DFT results

When the FeCoPt4Ni2 (1 0 0) surface [#139] (3.8 Å thin film) is calculated with r2SCAN meta-GGA, the magnetization M is 1.13 μB per atom.

We ran HSE06 hybrid DFT on Sr2FeNbO6 [P21/c] (remark: not the ground state) and found that its magnetization M is 0.50 μB per atom.

When the H2MnOCl2 (1 0 0) surface [#62] (4.4 Å thin film) is calculated with N12, the magnetization M is 0.83 μB per atom.

We ran OFR2 on USbS [#129] and found that its magnetization M is 0.88 μB per atom.